Simulation summary

Q: What does one-shot HSE06 on r²SCAN+rVV10 orbitals and geometries give for an unsupported 8-cation-layer Hf<sub>0.5</sub>Zr<sub>0.5</sub>O<sub>2</sub> (201) slab cleaved from the antipolar Pbca phase (indexed with a = 10.0 Å, b = 5.2 Å, c = 5.1 Å, alternating Hf/Zr layers, coverage of 6 H<sub>2</sub>O per 75 Å² surface cell on each side) (remark: not checked against measurements; some molecules are loosely bound and turn easily; sensitive to the arrangement of H; the k-mesh can miss a band edge)?
A: The ionisation energy (face with the higher vacuum level) is 7.64 eV, the ionisation energy (face with the lower vacuum level) is 7.41 eV, the electron affinity (face with the higher vacuum level) is 1.92 eV, the electron affinity (face with the lower vacuum level) is 1.70 eV and the calculated band gap (counting any surface states) is 5.72 eV.